crystal, symmetry, system, functional, remark, result
CuZnIn, No. 216, in the unit cell of PtZnIn, PET-OMAD-S (machine-learned potential), without LO-TO splitting, highest-frequency Γ mode without LO–TO splitting 149 cm^-1
Zn4HfSn3O12, No. 2, -, HSE06, doubtful: it includes the strain energy of another functional's geometry, enthalpy of mixing ΔH_mix from the Pnma end members ZnHfO3 and ZnSnO3 -0.433 meV atom⁻¹